Computed values

formula, space group, system, functional, remark, result
"amorphous Si₂N₂O functionalized with NH₂ at 1.7/nm², OH at 3.4/nm² and NH at 3.4/nm²", -, "reaction O-H* + B2H6 → O-BH2* + BH3* + H2 (with further changes of bonds), 1.18 nm² slab cell, gas phase at 10 Pa", transition-state theory on HSE06-D3(BJ)//r²SCAN+rVV10, r2SCAN+rVV10 missed its lab check on sticking probabilities; a lower path may exist; its edge-sharing tetrahedra may be unusually reactive; one patch of a glass that a learned potential made; other bonds change too; the slab has a lower form, activation energy for reaction out of the adsorbed state from the Arrhenius equation at 250 °C 0.81 eV; base-10 logarithm of the unimolecular rate constant from the adsorbed state in s⁻¹ at 250 °C 3.6; common logarithm of the rate coefficient for the reverse process (per second) at 250 °C 5.2; log10 γ (γ = reaction probability per collision) at 250 °C -8.3
reaction Ta((CH3)3CN)(NH3)* → Ta((CH3)3CNH)(NH2)* on N-terminated ε-TaN(10-11), -, -, RPBE//rev-vdW-DF2, a much lower path may exist, reaction barrier measured from the adsorbed reactant 0.67 eV
a free-standing (100) film of 12 cation layers cut from tetragonal (P42/nmc) ZrO2, -, "indexed on a 3.6 × 3.6 × 5.2 Å cell, bare", PBEsol on r²SCAN+rVV10 geometries, not checked against measurements, surface energy γ (mean of both faces) 1.3 J/m²; ΔE_tot w.r.t. the bulk P21/c phase 324.5 meV per cation; energy of the uncleaved crystal above the bulk monoclinic phase (space group P21/c) 78.7 meV per cation; absolute difference in E_vac between the top and bottom surfaces 0.01 eV
amorphous Al₂O₃ with an amorphous HfO₂ overlayer, -, Hf atom (bonded to 6 O at 1.99 to 2.71 Å; 2.2 Å from the defect's centre; 0.7 Å into the amorphous HfO2 from the interface) at an O vacancy (charge +2; 0.3 Å into the amorphous Al2O3 from the interface) in a stack, PBEsol ΔSCF on HSE06 geometries, atoms' shifts narrowly missed their lab check; one small model of the interface; includes a wider rearrangement of the stack; atoms move off their sites; the defect has rebonded away from its first site; the frozen core made Hf's shifts 21% too large in test molecules; not converged with the cell's size, "Hf 4f BE shift (reference: mean peak position inside the amorphous HfO₂, defect absent) 0.80 eV; Hf 4f ΔBE (initial-state part, ref. mean BE inside a-HfO₂ without the defect) 0.66 eV"
regular Si-Si bond near the Si(001)/SiO₂ interface (nitrided SiO₂), -, "1.2 Å into the Si from interface 1, total charge 0, reaction: Si-Si + H2S → Si-SH + H-Si", HSE06 + transition-state theory with a kT/h prefactor, one path at one site in one model; not checked against measurements, log10 of the forward rate constant (s⁻¹) from the ZPE-corrected barrier at 125 °C -12.4; log10 of the forward rate constant (s⁻¹) from the ZPE-corrected barrier at 400 °C -1.8; log10 of the ZPE-corrected reverse rate constant in s⁻¹ at 125 °C 0.1; log10 of the ZPE-corrected reverse rate constant in s⁻¹ at 400 °C 5.6
non-crystalline In–Ga–Zn oxide with [In]:[Ga]:[Zn] = 5:1:6, -, "O atom (neighbours Zn at 1.90 Å (which has 3 O), Zn at 2.00 Å (4 O), In at 2.05 Å (4 O); 2.77 Å from the defect) at an O vacancy holding one H (charge 0; as H on metal; the missing O was bonded to 1 In and 3 Zn; nearest metals Zn at 1.9 Å, Zn at 2.0 Å, In at 2.2 Å, Zn at 2.2 Å and Zn at 3.1 Å)", HSE06 on r²SCAN geometries, not checked against measurements; a learned potential made the glass; it may ionize in a larger cell; this form is never the stable one in HSE06, isotropic hyperfine interaction constant of the ¹⁷O nucleus -63.8 MHz; ¹⁷O hyperfine tensor eigenvalue closest to zero -59.6 MHz; intermediate-magnitude ¹⁷O A-tensor principal component -60.4 MHz; principal ¹⁷O hyperfine coupling constant of largest magnitude -71.6 MHz
"hydroxylated monoclinic HfO2(-111), with 2.3 terminal OH and 2.3 bridging OH per nm²", -, "surface O atom (bonded to 2 H and Hf; 0.2 Å above the adsorbate-free surface's top heavy atom) beside intact adsorbed HfI4, coverage 0.76 per nm²", HSE06 ΔSCF on r²SCAN+rVV10 geometries, "its lab check passed, but had no case like this; at best metastable, as a reacted form is lower; a bond of the surface opens", O 1s XPS peak position on a binding-energy scale zeroed at the adsorbate-free surface's vacuum level and calibrated with one measured line 539.34 eV; O 1s relative binding energy (substrate line set to zero) 4.14 eV
gas-phase reaction WF5(NMe2) → WF5 + NMe2, -, -, PBE0-D3(BJ), not checked against measurements, "reaction enthalpy for bond cleavage at 298 K 293.6 kJ mol⁻¹; reaction entropy ΔS_r (298 K, 1 bar) 204 J/(mol K)"
S + Fe system (two neutral atoms in free space), -, "lowest-lying state found, unrestricted orbitals", scalar-relativistic r²SCAN, -, number of excess majority-spin electrons at a distance of 0.2 Å 0.00; number of excess majority-spin electrons at a distance of 0.25 Å 2; number of excess majority-spin electrons at a distance of 0.3 Å 2; number of excess majority-spin electrons at a distance of 0.35 Å 2; number of excess majority-spin electrons at a distance of 0.4 Å 2; number of excess majority-spin electrons at a distance of 0.45 Å 0.00
clean (111) facet of Cu, -, "isopropoxodimethylaluminium adsorbed on a full inhibitor layer of acetylacetone (enol) (bound by Hacac → C5H7O2* + ½ H2; 2.7 per nm²), less one molecule per cell,, surface cell area 1.48 nm²", transition-state theory on optB88-vdW//r²SCAN+rVV10, not checked against measurements; with estimated vibrations, Arrhenius activation energy for molecular desorption (250 °C) 1.83 eV; log10 of the rate coefficient for molecular desorption in s⁻¹ at 150 °C -3.0; log10 of the rate coefficient for molecular desorption in s⁻¹ at 250 °C 1.2; log10 of the rate coefficient for molecular desorption in s⁻¹ at 350 °C 4.0
Ge–Ge bond-breaking reaction between water and GeH₂(GeH₃)-GeH₃ (a cluster representing germanium) under aqueous conditions with H₃PO₄ as the assisting species, -, "3 additional explicit water molecules, 1 M etchant, direct pathway without adduct formation", ωB97M-V/SMD//B3LYP-D4, this method missed its lab check, "Gibbs free energy of association of the separated reactants into the reactant complex at 25 °C 27.6 kJ mol⁻¹; relative Gibbs free energy of TS1 (Ge-O bond making, Ge-Ge bond breaking, 25 °C, separated reactants = 0) 178.0 kJ mol⁻¹; Gibbs free energy of the intermediate (bond cleaved, new group on the central atom) relative to the separated reactants at 25 °C 160.5 kJ mol⁻¹; Gibbs free energy of the product complex relative to the separated reactants at 25 °C 44.7 kJ mol⁻¹"
YAl₃N₄, "Cm, monoclinic", "point defect Zn_{Al}, ordered alloy, Wyckoff position 2a, coordinated by 4 N at an average distance of 1.96 Å", DD-RSH-CAM, this method missed its lab check, E(0/−1) - E_VBM 1.17 eV; E_CBM - E(0/−1) 3.10 eV
"theta-Al₂O₃ (001) slab model (space group C2/m, 3 cation layers, no substrate)", -, "bare slab, Miller indices for a 11.8 × 2.9 × 5.6 Å cell", r²SCAN+rVV10, the same calculation in HSE06 missed its lab check; the k-mesh can miss a band edge, "IP (bulk VBM, higher-vacuum-level side) 8.36 eV; bulk-referenced IP of the surface with the lower vacuum energy 7.72 eV"
amorphous Ta₂O₅ film surface with an areal OH density of 4.7/nm², -, "reaction C4H9S* + H2 → BuSH + H* at a full inhibitor layer of butanethiol (bound by BuSH + OH* → C4H9S* + H2O; 3.1 per nm²), 1.27 nm² slab cell, gas phase at 10 Pa", transition-state theory on ωB97M-V//r²SCAN+rVV10, r2SCAN+rVV10 missed its lab check on layers' densities and losses; one patch of a glass that a learned potential made; the slab has a lower form, "log10 of the net rate per site in s⁻¹ at 150 °C, ignoring competing reactions -12.4; log10 of the net rate per site in s⁻¹ at 250 °C, ignoring competing reactions -9.6; log10 of the net rate per site in s⁻¹ at 350 °C, ignoring competing reactions -7.7; log10 of the net rate per site in s⁻¹ at 450 °C, ignoring competing reactions -6.3"
"silicon (100) surface, 2×1 dimer reconstruction, with one chlorine atom on each dimer atom", -, "reaction AsH3 → AsH2* + H* (opening one of the surface's Si-Si bonds), 1.18 nm² slab cell, gas phase at 10 Pa", transition-state theory on r²SCAN+rVV10, this method missed its lab check on sticking probabilities; with estimated vibrations, "log₁₀ of the Arrhenius prefactor for the surface reaction starting from the adsorbed state, in s⁻¹, at 250 °C 10.6; base-10 logarithm of the unimolecular rate constant from the adsorbed state in s⁻¹ at 250 °C -8.2"
Li-Si co-doped wurtzite AlN with 4.17% Li and 8.33% Si on the cation sites, -, "σ = 0, single SQS configuration, Al₄₂Si₄Li₂N₄₈", HSE06, -, "open-circuit LA velocity along c, v_L^D 11.08 km/s"
H–O bond scission of OH* to H* + O* over Pt(111), -, -, RPBE//rev-vdW-DF2, -, reaction barrier measured from the adsorbed reactant 1.05 eV
reaction Ir(acac)3* → Ir(CH3C(O)CC(CH3)O)(acac)2* + H* on Ir(111) precovered with 1.9 acac per nm², -, "1.61 nm² cell, acac: acetylacetonate", rev-vdW-DF2, "this method missed its lab check on clean surfaces' barriers; the barrier may be too high, as the path starts above the reactants' lowest state; any barrier to entering the layer is left out", transition-state energy relative to the gas-phase reactant -0.16 eV
"borophosphosilicate glass (Si₂₈B₆P₄O₇₅, B:P:Si = 3:2:14)", -, "reaction P=O + HF → P(F)-OH of one molecule with one P=O bond, at one 1.45 Å P=O bond of the attacked PO4 unit, selected for low transition-state energy, the doubly bonded O bound to 1 P", PBE0-D3(BJ) on r²SCAN+rVV10 geometries, the glass is a bond-switching model; the highest of 2 saddles; a higher saddle may lie on the way, theoretical transition-state band gap at Γ 7.73 eV
zinc blende GaN doped with 16.7% In on the cation sites, -, "σ = 0, single SQS configuration, Ga₄₀In₈N₄₈", r²SCAN+rVV10, -, "Q_Bader(Ga), mean 1.65 e; Q_Bader(In), mean 1.55 e; Q_Bader(N), mean -1.63 e"
gas-phase electron-impact dissociative ionization C(OH)₂ + e⁻ → OH⁺ + C(OH) + 2e⁻, -, -, PBE0-D3(BJ)//ωB97X-D3(BJ), not checked against measurements, thermochemical reaction threshold ΔE(0 K) 17.56 eV
α-cristobalite SiO₂(101) with 4.9 single Si-OH groups per nm², -, "reaction O-SiH(NMe2)2* + H2O + H2O → O-SiH(NMe2)(OH)* + HNMe2 + H2O (co-reactant's ligand exchange; following O-H* + SiH(NMe2)3 → O-SiH(NMe2)2* + HNMe2; the grafted Si is bonded to one O of the surface), 1.63 nm² supercell", r²SCAN+rVV10, -, zero-point energy correction to the activation energy from the adsorbed state 0.07 eV; ΔZPE of the transition state relative to the separated reactants 0.28 eV; zero-point correction to the co-adsorption energy of both molecules before reaction 0.21 eV; difference in zero-point energy between the separated products and the separated reactants (products minus reactants) 0.08 eV
bare Ru(0001), -, "C atom (bonded to 2 H, O and C) of intact adsorbed BuOH, coverage 0.99 per nm²", r²SCAN ΔSCF on r²SCAN+rVV10 geometries, not checked against measurements, "core-level C 1s binding-energy shift (relative to C bonded to 2 H, O and C in gaseous BuOH, after adding the adsorbate-free surface's work function) -0.63 eV; initial-state part of the C 1s shift (relative to C bonded to 2 H, O and C in gaseous BuOH, after adding the adsorbate-free surface's work function) 1.75 eV; final-state (screening) part of the C 1s shift (relative to C bonded to 2 H, O and C in gaseous BuOH, after adding the adsorbate-free surface's work function) -2.38 eV"
aqueous cleavage of the Si-O bond of Si(CH3)2-O in the ring Si(CH3)2O(SiH2O)2 (a cluster model of a low-k organosilicate) by water, -, "direct mechanism in pure water, no adduct, 3 extra explicit H2O", r²SCAN-D4/SMD//B3LYP-D4, this method missed its lab check; the change with temperature is unreliable, log10 of the reaction rate per bond in 1/s from the Eyring equation for pure water at 80 °C -6.3; log10 of the reaction rate per bond in 1/s from the Eyring equation for pure water at 160 °C -4.3